DFT results

DFT-r2SCAN run on tetragonal Fe6CoNi3 (#99), silver incorporated on the iron sublattice (Ag_Fe) (site 1 of 6), 16.7% Ag finished: total spin magnetic moment of the cell = 18.61 Bohr magnetons, maximum local spin moment = 3.088 Bohr magnetons
DFT (LDA) run on SrSiO3 (Pm-3m), Rh substituting for Si, 1 in 8 finished: total spin magnetic moment of the cell = 1 Bohr magnetons, maximum local spin moment = 0.368 Bohr magnetons
DFT-r2SCAN run on cubic SrTiO3 (Pm-3m), Hf substituting for Sr, 1 in 8 (remark: doubtful: the moment doesn't fit the electron count, so bands are partly filled on this k-mesh) finished: total spin magnetic moment of the cell = 0.667 Bohr magnetons, maximum local spin moment = 0.062 Bohr magnetons
DFT-r2SCAN run on monoclinic H2MnSeO5 (#15), iron incorporated on the manganese sublattice (Fe_Mn), 1 in 4 (remark: not the ground state) finished: total spin magnetic moment of the cell = 19 Bohr magnetons, maximum local spin moment = 4.364 Bohr magnetons
DFT (LDA) run on monoclinic Mg3Zn4S7 (#8), neutral vacancy on the magnesium sublattice (V_Mg) (site 1 of 3), 42-atom cell (remark: doubtful: the moment doesn't fit the electron count, so bands are partly filled on this k-mesh) finished: total spin magnetic moment of the cell = 1.825 Bohr magnetons, maximum local spin moment = 0.379 Bohr magnetons
MVS run on monoclinic CsGaS3 (#14), tin incorporated on the gallium sublattice (Sn_Ga), 1 in 8 finished: total spin magnetic moment of the cell = 1.05 Bohr magnetons, maximum local spin moment = 0.185 Bohr magnetons
DFT-PBEsol run on delafossite AgAlO2 (R-3m), Cr substituting for Ag, 14.3% Cr finished: total spin magnetic moment of the cell = 5 Bohr magnetons, maximum local spin moment = 3.323 Bohr magnetons
DFT-PBEsol run on tetragonal LaBiO2Te (#107), neutral vacancy on the lanthanum sublattice (V_La), 25-atom cell (remark: doubtful) finished: total spin magnetic moment of the cell = 0.120 Bohr magnetons